{"formula": "InGa3Se3S", "sg": "Pm", "case": "sheet, 2 layers", "xc": "HSE06+D3", "remark": "doubtful", "ionization potential (IP) [eV]": 6.27}